Within r2SCAN, Sr2PdTiO5 (space group Cmcm) is found to have a ρ of 5.75 g/cm^3, an energy above the convex hull of competing phases of 31 meV/atom and an E_coh of 5.69 eV/atom.